DFT results

## YCdO$_2$Br (space group No. 11)
PBEsol results
average bond length from Y to its 4 closest atoms: 2.187 Å

## ordered YGa$_{0.75}$Al$_{0.25}$N$_2$ (space group No. 6)
PBE results
average bond length from Y to its 4 closest atoms: 2.253 Å